Calculated properties

hexagonal lanthanum oxide (P-3m1), nitrogen–fluorine complex (N_O–F_O), charge 0, on the O site with 6 La at 2.73 Å and the O site with 4 La at 2.37 to 2.45 Å / DFT (r2SCAN) (remark: such values missed their lab check) / initial-state O 1s binding-energy shift from the perfect crystal (mean over 2 atoms 3.6 Å from the defect's centre) 0.01 eV / initial-state O 1s binding-energy shift from the perfect crystal (mean over 2 atoms 3.7 Å from the defect's centre) 0.06 eV / initial-state O 1s binding-energy shift from the perfect crystal (one atom 4.6 Å from the defect's centre, the lower in value of 2 sorts there) -0.03 eV / initial-state O 1s binding-energy shift from the perfect crystal (one atom 4.6 Å from the defect's centre, the higher in value of 2 sorts there) 0.03 eV / initial-state O 1s binding-energy shift from the perfect crystal (one atom 4.8 Å from the defect's centre) 0.09 eV / initial-state O 1s binding-energy shift from the perfect crystal (one atom 6.1 Å from the defect's centre) 0.08 eV
monoclinic zirconia (P21/c), fluorine–titanium complex (F_i–Ti_Zr), charge -1 / DFT (r2SCAN) (remark: such values missed their lab check) / initial-state O 1s binding-energy shift from the perfect crystal (one atom 1.3 Å from the defect's centre) -0.24 eV / initial-state O 1s binding-energy shift from the perfect crystal (one atom 2.0 Å from the defect's centre) -0.09 eV / initial-state O 1s binding-energy shift from the perfect crystal (one atom 2.1 Å from the defect's centre) -0.42 eV / initial-state O 1s binding-energy shift from the perfect crystal (one atom 2.2 Å from the defect's centre) 0.13 eV / initial-state O 1s binding-energy shift from the perfect crystal (one atom 2.8 Å from the defect's centre) -0.29 eV / initial-state O 1s binding-energy shift from the perfect crystal (one atom 3.0 Å from the defect's centre) 0.17 eV
monoclinic HfO2 (P21/c), Ba on Hf's site next to a vacancy of O, charge 0, on the O site with 3 Hf at 2.04 to 2.14 Å / DFT (r2SCAN) (remark: such values missed their lab check) / initial-state O 1s binding-energy shift from the perfect crystal (one atom 4.8 Å from the defect's centre) 0.62 eV
alpha-Al2O3 (R-3c), Ca on Al's site next to Ga on Al's site, charge -1 / DFT (r2SCAN) (remark: such values missed their lab check) / initial-state O 1s binding-energy shift from the perfect crystal (one atom 3.0 Å from the defect's centre) -0.65 eV / initial-state O 1s binding-energy shift from the perfect crystal (one atom 3.1 Å from the defect's centre) -1.01 eV / initial-state O 1s binding-energy shift from the perfect crystal (one atom 3.2 Å from the defect's centre) -0.09 eV / initial-state O 1s binding-energy shift from the perfect crystal (one atom 3.4 Å from the defect's centre) -1.16 eV / initial-state O 1s binding-energy shift from the perfect crystal (one atom 4.9 Å from the defect's centre) -0.61 eV
cubic yttrium oxide (Ia-3), vanadium dopant on an yttrium site, charge +2, on the Y site with 6 O at 2.25 to 2.33 Å / DFT (r2SCAN) (remark: such values missed their lab check) / initial-state O 1s binding-energy shift from the perfect crystal (mean over 2 atoms 1.8 Å from the defect's centre, the lower in value of 2 sorts there) 1.93 eV / initial-state O 1s binding-energy shift from the perfect crystal (mean over 2 atoms 1.8 Å from the defect's centre, the higher in value of 2 sorts there) 2.17 eV / initial-state O 1s binding-energy shift from the perfect crystal (mean over 2 atoms 2.6 Å from the defect's centre) 0.27 eV
rhombohedral LaAlO3 (R-3c), Ca on La's site next to Hf on Al's site, charge 0 / DFT (r2SCAN) (remark: such values missed their lab check) / initial-state O 1s binding-energy shift from the perfect crystal (one atom 1.5 Å from the defect's centre) 0.25 eV / initial-state O 1s binding-energy shift from the perfect crystal (one atom 1.8 Å from the defect's centre) 0.32 eV / initial-state O 1s binding-energy shift from the perfect crystal (one atom 2.0 Å from the defect's centre) 0.34 eV / initial-state O 1s binding-energy shift from the perfect crystal (one atom 3.0 Å from the defect's centre, the lower in value of 2 sorts there) -0.18 eV / initial-state O 1s binding-energy shift from the perfect crystal (mean over 2 atoms 3.0 Å from the defect's centre, the higher in value of 2 sorts there) -0.10 eV / initial-state O 1s binding-energy shift from the perfect crystal (one atom 3.2 Å from the defect's centre, the lower in value of 2 sorts there) -0.16 eV
zircon-type hafnium silicate, vacancy–titanium complex (V_O–Ti_Hf), charge +2 / DFT (r2SCAN) (remark: such values missed their lab check) / initial-state O 1s binding-energy shift from the perfect crystal (one atom 3.9 Å from the defect's centre) 0.78 eV / initial-state O 1s binding-energy shift from the perfect crystal (one atom 5.2 Å from the defect's centre) 1.55 eV
MgO (Fm-3m), B on Mg's site next to a vacancy of O, charge +1 / DFT (r2SCAN) (remark: such values missed their lab check) / initial-state O 1s binding-energy shift from the perfect crystal (one atom 3.7 Å from the defect's centre) 0.51 eV
zirconium silicate (I41/amd), phosphorus–fluorine complex (P_Si–F_O), charge 0 / DFT (r2SCAN) (remark: such values missed their lab check) / initial-state O 1s binding-energy shift from the perfect crystal (one atom 1.5 Å from the defect's centre) 0.72 eV / initial-state O 1s binding-energy shift from the perfect crystal (mean over 2 atoms 1.8 Å from the defect's centre) 0.45 eV / initial-state O 1s binding-energy shift from the perfect crystal (mean over 2 atoms 3.1 Å from the defect's centre) 0.01 eV / initial-state O 1s binding-energy shift from the perfect crystal (mean over 2 atoms 3.5 Å from the defect's centre) 0.01 eV / initial-state Si 2p binding-energy shift from the perfect crystal (one atom 3.6 Å from the defect's centre) 0.03 eV / initial-state O 1s binding-energy shift from the perfect crystal (one atom 3.7 Å from the defect's centre) -0.11 eV
quartz (silica) (P3221), magnesium–boron complex (Mg_Si–B_Si), charge -1 / DFT (r2SCAN) (remark: such values missed their lab check) / initial-state O 1s binding-energy shift from the perfect crystal (one atom 4.0 Å from the defect's centre) -0.98 eV / initial-state Si 2p binding-energy shift from the perfect crystal (one atom 4.1 Å from the defect's centre) -1.60 eV / initial-state Si 2p binding-energy shift from the perfect crystal (one atom 4.3 Å from the defect's centre) -0.39 eV / initial-state Si 2p binding-energy shift from the perfect crystal (one atom 4.4 Å from the defect's centre) -1.62 eV / initial-state O 1s binding-energy shift from the perfect crystal (one atom 4.5 Å from the defect's centre) -1.19 eV / initial-state O 1s binding-energy shift from the perfect crystal (one atom 5.0 Å from the defect's centre) -1.01 eV
tetragonal strontium titanate, rhodium dopant on a titanium site, charge -1 / DFT (r2SCAN) (remark: such values missed their lab check) / initial-state O 1s binding-energy shift from the perfect crystal (mean over 6 atoms 2.0 Å from the defect's centre) 0.36 eV
wurtzite ZnO (P63mc), Ag on Zn's site next to Al on Zn's site, charge 0 / DFT (r2SCAN) (remark: such values missed their lab check) / initial-state O 1s binding-energy shift from the perfect crystal (one atom 3.7 Å from the defect's centre) -0.57 eV
romarchite (tin monoxide), vacancy–indium complex (V_O–In_Sn), charge -1 / DFT (r2SCAN) (remark: such values missed their lab check) / initial-state O 1s binding-energy shift from the perfect crystal (mean over 2 atoms 2.2 Å from the defect's centre) -0.29 eV / initial-state O 1s binding-energy shift from the perfect crystal (one atom 3.0 Å from the defect's centre) -0.36 eV / initial-state O 1s binding-energy shift from the perfect crystal (mean over 2 atoms 3.6 Å from the defect's centre) -0.14 eV / initial-state O 1s binding-energy shift from the perfect crystal (mean over 2 atoms 4.0 Å from the defect's centre) -0.24 eV
beta-gallium oxide (C2/m), chlorine–beryllium complex (Cl_O–Be_Ga), charge 0, on the Ga site with 4 O at 1.84 to 1.87 Å and the O site with 3 Ga at 1.84 to 1.94 Å / DFT (r2SCAN) (remark: such values missed their lab check) / initial-state O 1s binding-energy shift from the perfect crystal (mean over 2 atoms 5.0 Å from the defect's centre) 0.19 eV
HZO (Pc), strontium–lanthanum complex (Sr_Hf–La_Zr), polar orthorhombic phase, Hf and Zr in alternate (001) planes, charge -1 / DFT (r2SCAN) (remark: such values missed their lab check) / initial-state O 1s binding-energy shift from the perfect crystal (one atom 3.9 Å from the defect's centre) -0.16 eV / initial-state O 1s binding-energy shift from the perfect crystal (mean over 2 atoms 4.1 Å from the defect's centre, the lower in value of 2 sorts there) -0.46 eV / initial-state O 1s binding-energy shift from the perfect crystal (one atom 4.1 Å from the defect's centre, the higher in value of 2 sorts there) -0.38 eV